Simulation summary

tantalum metal (space group Im-3m, no. 229), Ta-site Si at the energy barrier top for 1/2[1-11] shear on (110) / PBEsol on r²SCAN geometries (remark: not checked against measurements) / ΔE_seg (site adjacent to the fault plane, nearest position, negative = segregation favored) -0.342 eV
elemental silver (space group Fm-3m, no. 225), Ag-site Sb at the energy barrier top for 1/6[11-2] shear on (111) / r2SCAN meta-GGA (remark: not checked against measurements) / ΔE_seg (site adjacent to the fault plane, nearest position, negative = segregation favored) -0.081 eV / Δγ per 1% of sites (dilute random solution estimate) -2.6 mJ/m²
niobium metal (space group Im-3m, no. 229), Nb-site Be at the energy barrier top for 1/2[1-11] shear on (110) / RPBE on r²SCAN geometries (remark: not checked against measurements) / ΔE_seg (site adjacent to the fault plane, nearest position, negative = segregation favored) -0.148 eV
copper (space group Fm-3m, no. 225), Bi substituting for Cu at the (111) coherent twin boundary / r2SCAN meta-GGA (remark: not checked against measurements) / ΔE_seg (site adjacent to the fault plane, nearest position, negative = segregation favored) -0.073 eV